{"compound": "LuTiO3Cl", "space_group": "C2/m", "system": "+0.8% biaxial strain in the (010) plane", "method": "DFT (PBE)", "maximum distance from Lu to its first-shell neighbors [Å]": 2.429, "out-of-plane strain ε_⊥ for the (010) orientation [%]": -0.547}
{"compound": "LaLuAl₂O₆", "space_group": "Pmma", "system": "-1.2% biaxial strain in the (010) plane", "method": "DFT (PBE)", "maximum distance from Lu to its first-shell neighbors [Å]": 2.329, "out-of-plane strain ε_⊥ for the (010) orientation [%]": 0.653}
{"compound": "LuScTa₂O₈", "space_group": "Cm", "system": "-2% uniaxial strain along [100]", "method": "r2SCAN meta-GGA", "maximum distance from Lu to its first-shell neighbors [Å]": 2.416, "mean ε_trans [%]": 0.588}
{"compound": "LuInGaAlO₆", "space_group": "Cm", "system": "+2.4% uniaxial strain along [010]", "method": "DFT (PBE)", "maximum distance from Lu to its first-shell neighbors [Å]": 2.430, "mean ε_trans [%]": -0.418}
{"compound": "orthorhombic lutetium chromite", "system": "+1% biaxial strain in the (001) plane", "method": "DFT (PBEsol)", "remark": "not the ground state", "maximum distance from Lu to its first-shell neighbors [Å]": 2.646, "out-of-plane strain ε_⊥ for the (001) orientation [%]": -0.951}